Computed values

crystal  space group  system  theory  result  observed
CoLa₂CaO₆  P2₁/c, No. 14  -  r²SCAN  volume 12.8 Å³ per atom  -
Cd₈HgMg₇Te₈Se₈  P1, No. 1  -  HSEsol  formation energy -0.86 eV per atom  -
GaIn₂BiS₆  P2₁/m, No. 11  -  r²SCAN+rVV10  shear modulus 25 GPa; Young's modulus 62 GPa  -
Ti₈Sb  R3̄, No. 148  (224̄3) facet  r²SCAN  work function 3.23 eV  -
InPbTe₂  R3̄m, No. 166  (101̄4) facet  r²SCAN+rVV10  surface energy 0.36 J/m²  -
MnBO₃  C2/c, No. 15  -  r²SCAN+U  volume 9.2 Å³ per atom  -
Co₂Ta₃Ti  Fmm2, No. 42  -  r²SCAN  adsorption energy of H2O by r2SCAN -1.12 eV; adsorption energy of NH3 by r2SCAN -1.45 eV; adsorption energy of H2O less that of NH3 by r2SCAN 0.337 eV  -
Ga₂MgLi₆  P3̄m1, No. 164  -  r²SCAN+rVV10  magnetic moment 0.00 μB per atom  -
ZnSc₂S  Cmcm, No. 63  -  r²SCAN+rVV10  magnetic moment 0.00 μB per atom  -
Zr₂Y₂N₃  C2/m, No. 12  -  GGA-PBEsol  formation energy -1.65 eV per atom  -
GaNa₃Se₃  P2₁/c, No. 14  -  HSE  theoretical band gap 3.23 eV  -
Zr₂GeTe  P6₃/mmc, No. 194  -  r²SCAN  shear modulus 57 GPa; Young's modulus 145 GPa  -
chalcopyrite GaCuSe₂  I4̄2d, No. 122  -  r²SCAN+rVV10  shear modulus 32 GPa; Young's modulus 84 GPa  -
Ba3Sb2S7  C2/c  -  r²SCAN+rVV10  formation energy -1.47 eV per atom  -
molybdenite (MoS₂)  P6₃/mmc, No. 194  interstitial Ni  the study of a defect in HSE06 (with r²SCAN+rVV10's lattice and size correction)  defect's donor level by HSE06, below the conduction-band bottom 0.97 eV; defect's deepest level by HSE06, from the nearer band edge 0.49 eV  -
Ga₃Tb  P6₃/mmc, No. 194  -  r²SCAN  bulk modulus 79 GPa  -
Ga-I  -  (110) facet  r²SCAN+rVV10  work function 4.43 eV  Ga (Cmce): work function = 4 eV
Bi₈Pd₄Ca₃  Pbam, No. 55  -  revTPSS  magnetic moment 0.00 μB per atom  -
AlSc₃C₄  Immm, No. 71  -  GGA-PBEsol  magnetic moment 0.00 μB per atom  -
SnIn₂ZnSb₄  I4̄2m, No. 121  -  the study of doping limits (r²SCAN+rVV10, against HSE06's band edges)  n-type doping limit below the conduction-band bottom -0.02 eV; p-type doping limit above the valence-band top -0.12 eV  -
AlKTe₂  I4/mcm, No. 140  -  HSE  theoretical least direct gap 2.54 eV; theoretical band gap with spin-orbit coupling 2.26 eV  -
Ir₄Ni₅  I4/mmm, No. 139  -  r²SCAN  largest atomic moment 0.69 μB; magnetisation 0.43 T; size of the spin polarisation at Fermi level 10 %; lead of parallel spins over the best other order 37 meV per magnetic atom  -
InHg₂AgSe₄  I4̄2m, No. 121  -  r²SCAN+rVV10  density 6.89 g/cm³; energy above competing phases 13 meV/atom; cohesive energy 2.63 eV/atom  -
SrFe₂O₉P₂  Pnma, No. 62  element: Fe  PBEsol+U+V (U and V by linear response)  largest moment of an atom by PBEsol+U+V 3.96 μB  -